rev-vdW-DF2 gives the band of the antisymmetric Mo-N stretch of N bonded to two C and Mo (mixed with the symmetric N-C stretch of CH3 bonded to N; rock of CH3 bonded to N; one mode per cell) at the reacting site after the step O-Mo(NMe2)3* → O-MoH(NMe2)2* + MeN=CH2 (earlier: Mo(NMe2)4 binds at O-H and loses NMe2 as HNMe2) on hydroxylated α-cristobalite SiO2(101) (single silanols, 4.9 OH/nm²) (cell area 1.6 nm²) (remark: not checked against measurements; the product may have lower forms) an IIR per cell (E ⊥ surface) of 1.3 km/mol.